- In-Ga-Zn oxide (amorphous, 1:1:4 metal atomic ratio), free of defects: r2SCAN with semicore states (remark: such values missed their lab check, which had only other elements; a learned potential made the glass) average absolute indium-115 quadrupole coupling constant C_Q (mean of 6 quenched samples) 221 MHz, average magnitude of the ¹¹⁵In quadrupole coupling constant C_Q, lowest of 6 melt-quenched structures 188 MHz, average magnitude of the ¹¹⁵In quadrupole coupling constant C_Q, highest of 6 melt-quenched structures 256 MHz, 1σ sample-to-sample spread in the mean absolute ¹¹⁵In quadrupolar coupling constant C_Q across 6 quenched samples 23 MHz
- In-Ga-Zn oxide (amorphous, 5:1:3 metal atomic ratio), 40 In atoms, melt-quench model no. 6, without defects: LAK on r2SCAN geometries (remark: such values missed their lab check, which had only other elements; a learned potential made the glass) mean absolute ¹¹⁵In quadrupolar coupling constant C_Q over all sites 194 MHz, site-averaged magnitude of the ¹¹⁵In NMR quadrupolar coupling C_Q (20 sites with 5 O in the first coordination shell) 214 MHz, site-averaged magnitude of the ¹¹⁵In NMR quadrupolar coupling C_Q (20 sites with 6 O in the first coordination shell) 174 MHz